First-principles data

| formula | symmetry | system | method | remark | result | measured |
|---|---|---|---|---|---|---|
| lead germanide Pb₃Ge₁₃ | P3m1, No. 156 | external pressure of 4 GPa | GGA-PBE | - | density of states N(E) averaged over approximately EF ± 0.4 eV 0.165 states/eV per atom | - |
| CsCl-type MgRh | Pm3̄m, No. 221 | - | revTPSS | - | density of states N(E) averaged over approximately EF ± 0.2 eV 0.551 states/eV per atom; average Fermi velocity 6.641 10⁵ m/s | - |
| In₃AlN₃Sb | Pmm2, No. 25 | - | PET-OMAD-S (machine-learned potential) | - | formation enthalpy 0.00 eV per atom | - |
| wurtzite aluminum nitride | - | +1% (0001) biaxial strain, out-of-plane dimension fixed | GW (G0W0@PBE) | - | computed smallest direct gap 5.394 eV | unstrained AlN (wurtzite, P63mc): band gap = 6.23 eV |
| silver manganese nitride Ag₂MnN₂ | P3̄m1, No. 164 | - | r²SCAN | - | magnetic moment 0.52 Bohr magnetons per atom | - |
| Cu₅In₃ intermetallic | P6̄m2, No. 187 | - | GGA-PBEsol | - | computed electronic band gap 0.00 eV | - |
| ordered PbS₀.₅Se₀.₅ | - | isolated sheet | HSE | doubtful | E_vac − E_VBM 4.69 eV | - |
| ordered CdSe₀.₈Te₀.₂ | I4̄m2, No. 119 | - | r²SCAN | doubtful: it includes the strain energy of another functional's geometry | formation enthalpy -0.70 eV per atom | - |